DFT results

non-crystalline Al₂O₃ carrying 7.2 OH per nm² of surface, C atom (bonded to 3 H and O) of intact adsorbed Hf(MeCp)2Me(OMe), surface concentration Γ = 0.45 nm⁻² by HSE06 ΔSCF on r2SCAN+rVV10 geometries (remark: not checked against measurements; one small patch, and a learned potential made the glass; the surface is metastable, as it has a lower form; a bond of the surface opens) => core-level C 1s binding-energy shift (relative to C bonded to 3 H and O in gaseous Hf(MeCp)2Me(OMe)) -0.27 eV